First-principles data

Formula, Symmetry, Case, Theory, Remark, Result
B2 La1 O6 Sc1, "R-3, no. 148", electrons in the conduction band, HSE06 with spin–orbit coupling, -, 300 K Seebeck coefficient when doped to 1e+18 carriers per cubic centimeter -655 μV K⁻¹; 300 K Seebeck coefficient when doped to 1e+19 carriers per cubic centimeter -457 μV K⁻¹; 300 K Seebeck coefficient when doped to 1e+20 carriers per cubic centimeter -263 μV K⁻¹; 300 K Seebeck coefficient when doped to 1e+21 carriers per cubic centimeter -99 μV K⁻¹
Ba2 Mg2 Sb3, "C2/m, no. 12", electrons in the conduction band, r2SCAN with spin–orbit coupling, "The undoped crystal's own electrons and holes change the coefficient by 10 μV/K or more up to 10¹⁹ per cm³ at 600 K and up to 10¹⁹ at 900 K, and the second set's often at heavier doping and lower temperature too. Those values, of which some even have their sign reversed, hang on the gap, and on giving electrons and holes the same relaxation time. r2SCAN usually makes a gap too narrow. HSE06 gives these bands a gap of 0.68 eV", 300 K Seebeck coefficient when doped to 1e+21 carriers per cubic centimeter -8 μV K⁻¹
Ba5Bi2O10, Cc, holes, HSE06 with spin–orbit coupling, "The holes are so heavy that they may hop rather than move in bands, which the calculation assumes", 300 K Seebeck coefficient when doped to 1e+18 carriers per cubic centimeter 796 μV K⁻¹; 300 K Seebeck coefficient when doped to 1e+19 carriers per cubic centimeter 598 μV K⁻¹; 300 K Seebeck coefficient when doped to 1e+20 carriers per cubic centimeter 399 μV K⁻¹; 300 K Seebeck coefficient when doped to 1e+21 carriers per cubic centimeter 203 μV K⁻¹
LaCuO2, P63/mmc, holes, HSE06 with spin–orbit coupling, -, 300 K Seebeck coefficient when doped to 1e+18 carriers per cubic centimeter 763 μV K⁻¹; 300 K Seebeck coefficient when doped to 1e+19 carriers per cubic centimeter 565 μV K⁻¹; 300 K Seebeck coefficient when doped to 1e+20 carriers per cubic centimeter 367 μV K⁻¹; 300 K Seebeck coefficient when doped to 1e+21 carriers per cubic centimeter 174 μV K⁻¹
6H-CdI₂, "P-3m1, no. 164", positive charge carriers (holes), HSE06 with spin–orbit coupling, -, 300 K Seebeck coefficient when doped to 1e+18 carriers per cubic centimeter 514 μV K⁻¹; 300 K Seebeck coefficient when doped to 1e+19 carriers per cubic centimeter 323 μV K⁻¹; 300 K Seebeck coefficient when doped to 1e+20 carriers per cubic centimeter 181 μV K⁻¹; 300 K Seebeck coefficient when doped to 1e+21 carriers per cubic centimeter 90 μV K⁻¹
14H-SiC, P3m1, holes, r2SCAN with spin–orbit coupling, -, 300 K Seebeck coefficient when doped to 1e+18 carriers per cubic centimeter 602 μV K⁻¹; 300 K Seebeck coefficient when doped to 1e+19 carriers per cubic centimeter 405 μV K⁻¹; 300 K Seebeck coefficient when doped to 1e+20 carriers per cubic centimeter 213 μV K⁻¹; 300 K Seebeck coefficient when doped to 1e+21 carriers per cubic centimeter 71 μV K⁻¹
Ga4 S1 Se3, "P6₃mc, no. 186", positive charge carriers (holes), r2SCAN with spin–orbit coupling, -, 300 K Seebeck coefficient when doped to 1e+19 carriers per cubic centimeter 262 μV K⁻¹; 300 K Seebeck coefficient when doped to 1e+21 carriers per cubic centimeter 20 μV K⁻¹
Ag2 Hg1 S2 Se2 Sn1, "Fmm2, no. 42", electrons in the conduction band, HSE06 with spin–orbit coupling, -, 300 K Seebeck coefficient when doped to 1e+20 carriers per cubic centimeter -22 μV K⁻¹